Crystal & Space group & System & Theory & Calculated E$_g$ (direct) [eV] \\
\hline
ordered Hf$_{0.5}$Zr$_{0.5}$O$_2$ & #59 & (0 1 0)-oriented surface, 5.4 Å thin film & DFT-LDA & 2.377 \\
CdZn2SSe2 & Cm & - & DFT (PBE) & 0.966 \\